Calculated properties

Crystal  Space group  Case  Theory  Remark  Result
α-cristobalite SiO₂(101) surface with 4.9 single silanol groups per nm²  -  adsorbed product of the step O-SiMe2(NMe2)* + N2H4 → O-SiMe2(NHNH2)* + HNMe2 (earlier: SiMe2(NMe2)2 binds at O-H and loses NMe2 as HNMe2), 0.61 nm⁻² coverage  r2SCAN on r2SCAN+rVV10 geometries  the product may have lower forms  shift of the vacuum level by the adsorbate (relative to the adsorbate-free surface) -0.54 eV
(0001) surface of β-Si₃N₄ bearing 6.0 OH and 6.0 NH per nm², after 6.0 OH per nm² were replaced by Cl  -  1.50 nm² surface cell  HSE06//r2SCAN+rVV10  the starting surface has a lower form  highest occupied level of the slab's upper half (relative to vacuum) -7.08 eV; lowest unoccupied level of the slab's upper half (relative to vacuum) -1.00 eV
clean GaN(0001̄)-(2×2) with Ga adatoms  -  reaction CH4(g) → CH3* + H* (dissociative adsorption; CH3 goes to the Ga adatom and H to the N rest atom) at an adatom and the nearest rest atom (bare Ga and bare N), 1.05 nm² surface cell  rev-vdW-DF2//r2SCAN+rVV10  not checked against measurements  adsorption energy before reaction (negative if bound) -0.13 eV; reaction energy (from the separated reactants to the product) -2.32 eV
α-Al2O3  R-3c  N on O's site next to a vacancy of Al, in its lowest form at each charge  r2SCAN meta-GGA  the supercell may bias an open shell's anisotropy; not checked against measurements  lowest principal value of the elastic dipole (positive if it expands the crystal) (charge -3, Fermi level at the valence band top) 0.7 eV; middle principal value of the elastic dipole (positive if it expands the crystal) (charge -3, Fermi level at the valence band top) 19.8 eV; highest principal value of the elastic dipole (positive if it expands the crystal) (charge -3, Fermi level at the valence band top) 21.8 eV
transition state of the gas-phase reaction Ru(tmm)(CO)2 + HOSiH2OSiH2OH → RuH(OSiH2OSiH2OH)(tmm)(CO)2  -  singlet path; second reactant: a molecular model of a pair of neighbouring silanols; surface modeled: silica; tmm: trimethylenemethane  ωB97X-D3(BJ)  -  H-O distance (breaking bond) 1.59 Å; H-O Mayer bond order (breaking bond) 0.15; Ru-H distance (forming bond) 1.60 Å; Ru-H Mayer bond order (forming bond) 0.57; Ru-O distance (forming bond) 2.15 Å; Ru-O Mayer bond order (forming bond) 0.46
diamond cubic Si  -  copper–aluminum complex (Cuᵢ–Al(Si)), charge 0, atom: Al with 1 Cu at 2.37 Å and 4 Si at 2.37 to 2.48 Å, part of the defect  PBEsol ΔSCF on r2SCAN geometries  such values missed their lab check, which had only other elements; one k-point can split like atoms by about 0.3 eV  core-level Al 2p binding-energy shift (relative to Al on Si's site at charge -1) 0.58 eV
the gas-phase reaction SiF4(NH2Me) → SiF4 + MeNH2  -  -  a collision-limit estimate on CCSD(T)//PBE0-D3(BJ)  not checked against measurements; at the collision or kT/h limit  log10 of an upper bound on the high-pressure rate constant in s⁻¹ (200 °C) 13.0; log10 of an upper bound on the high-pressure rate constant in s⁻¹ (300 °C) 13.1
an isolated pair of neutral W and Bi atoms  -  lowest electronic state found, head-on collision, by centre-of-mass energy  scalar-relativistic ωB97M-V  not checked against measurements  distance of closest approach (at 300 eV) 1.041 Å; distance of closest approach (at 1000 eV) 0.789 Å; distance of closest approach (at 3000 eV) 0.594 Å
low-density a-InGaZnO₄ model with ρ = 5.24 g·cm⁻³  -  Zn atom (bonded to 5 O; to 4 O without the defect; 3.48 Å from the defect) at an O vacancy (charge +2; the missing O was bonded to 1 Ga and 2 Zn; nearest metals Zn at 2.1 Å, Zn at 3.1 Å, Zn at 3.3 Å, Zn at 3.4 Å and In at 3.4 Å)  HSE06 on r2SCAN geometries  such values missed their lab check; a learned potential made the glass; includes a lasting rearrangement of the glass  quadrupole coupling C_Q of ⁶⁷Zn -14.0 MHz
one added water molecule (whole or as two hydroxyls) in amorphous In-Zn oxide (In:Zn = 1:1)  -  Fermi level at the conduction band minimum, against water vapour  HISS  a learned potential made the glass; not checked against measurements, and a related check on crystals missed; without dispersion  standard deviation over sites beside voids of the formation energy (charge 0, as two hydroxyls) 0.41 eV; standard deviation over sites beside voids of the formation energy (charge 0, as a whole molecule) 0.34 eV
Ge(100)-(2×1), with one OH and one H on each dimer, and every OH on the same side of the row  -  band of the C-C stretch of CH3 bonded to C (mixed with the N-C stretch of CH3 bonded to N; the higher in wavenumber of 2 such; one mode per cell) at the reacting site after the step O-H* + Hf(NEtMe)4 → O-Hf(NEtMe)3* + HNEtMe, 1.3 nm² cell  rev-vdW-DF2  the product may have lower forms  harmonic wavenumber 1019 cm-1
[In(C₅H₅N)(H₂O)₅]3+ cation in aqueous media  -  octahedral, singlet, ligand bound by 1 ring N; ligand, in any protonation state: pyridine  ωB97M-V/SMD//B3LYP-D4 with no outer waters  -  Wiberg bond order from In to the ligand's ring N 0.42; lowest Wiberg bond order from In to water 0.31; highest Wiberg bond order from In to water 0.32
SiH₃CH₃* dissociation to CH₃* and SiH₃* on the Si termination of ZrSi₂(021) (c < a < b setting)  -  -  r2SCAN+rVV10//rev-vdW-DF2  the same calculation in rev-vdW-DF2 missed its lab check  activation barrier from the adsorbed reactant 1.05 eV; energy of the transition state relative to the gas-phase reactant 0.58 eV
isolated Cu atom on a suspended pristine InSe monolayer  -  -  HSE06+rVV10 on r2SCAN+rVV10 geometries  not checked against measurements; may not be converged; a trap on the path costs more to leave  barrier to pass through the sheet from where it lands 0.14 eV
one added water molecule (whole or as two hydroxyls) in amorphous In-Ga oxide (In:Ga = 3:1)  -  at a site beside a void where it rests at charge 0 as two hydroxyls, with O bonded to Ga at 1.95 Å, In at 2.14 Å, In at 2.30 Å, and O bonded to Ga at 1.88 Å, In at 2.24 Å, Fermi level at the conduction band minimum, against water vapour  HISS  a learned potential made the glass; not checked against measurements, and a related check on crystals missed; without dispersion; one site in one model; includes a lasting rearrangement of the glass  formation energy (charge 0) -1.50 eV
wurtzite Al₀.₆₇Sc₀.₃₃N containing 8.33 at.% lanthanum relative to total cations  -  (0001) growth plane, -2% biaxial strain, disorder represented by a single quasi-random Al₂₈Sc₁₆La₄N₄₈ supercell  DFT (PBEsol)  not checked against measurements  static permittivity perpendicular to c (at fixed strain) 11.93; static permittivity along c (at fixed strain) 15.16
loss of one H atom from adsorbed CH₂NH₂ to the surface, forming CHNH₂* and H*, on Al-terminated RuAl(100)  -  -  RPBE//rev-vdW-DF2  -  activation barrier from the adsorbed reactant 1.63 eV
process e⁻ + WF₄(NH₂) → WF₄⁻ + NH₂ (DEA, gas phase)  -  -  B2GP-PLYP-D3(BJ)//ωB97X-D3(BJ)  not checked against measurements  thermochemical threshold energy at 0 K 1.66 eV
amorphous HfO₂ surface with an OH density of 6.7 nm⁻²  -  (cyclopentadienyl)tris(dimethylamido)hafnium adsorbed on a full inhibitor layer of (dimethylamino)trimethylsilane (bound by SiMe3(NMe2) + H* → SiC3H9* + C2H7N; 2.5 per nm²), at a gas pressure of 10 Pa, in a 1.19 nm² simulation cell  transition-state theory on HSE06-D3(BJ)//r2SCAN+rVV10  not checked against measurements; one patch of a glass that a learned potential made; with estimated vibrations  log10 of the equilibrium fractional coverage by the intact molecule, ignoring reactions (250 °C) -6.9
anatase TiO2  -  (101) film at +1% biaxial strain, space group C2/m, the ideal anatase cell's axes  r2SCAN+rVV10  not checked against measurements  lattice constant a 3.751 Å; lattice constant b 3.813 Å; lattice constant c 9.596 Å; volume per formula unit 34.31 Å³; largest deviation of a cell angle from 90° 0.8 degrees
rutile SnO₂  -  hydrogen–vacancy complex (Hᵢ–Vac(Sn)), charge -3, atom: O with 1 H at 0.99 Å and 2 Sn at 2.05 to 2.09 Å, 1.0 Å from the defect  r2SCAN ΔSCF  such values missed their lab check  core-level O 1s binding-energy shift (relative to the perfect crystal) 0.17 eV; initial-state part of the O 1s shift (relative to the perfect crystal) -0.55 eV; final-state (screening) part of the O 1s shift (relative to the perfect crystal) 0.72 eV
two-atom system of uncharged Ti and Re in free space  -  lowest state found, E_int/Vnn, with Vnn the nuclear repulsion energy  scalar-relativistic r2SCAN  not checked against measurements  screening function (0.7 Å apart) 0.0192; screening function (0.8 Å apart) 0.0125; screening function (0.9 Å apart) 0.00811
gas-phase ion-pair formation e⁻ + AlMe2Et → AlMeEt⁺ + CH3⁻ + e⁻  -  -  r2SCAN-D4//ωB97X-D3(BJ)  not checked against measurements  thermochemical threshold energy at 0 K 9.58 eV
two-atom system of uncharged C and Y in free space  -  collision: head-on, energy: CM frame, electronic state: lowest found  scalar-relativistic ωB97M-V  not checked against measurements  distance of closest approach (at 1000 eV) 0.3953 Å; distance of closest approach (at 3000 eV) 0.2486 Å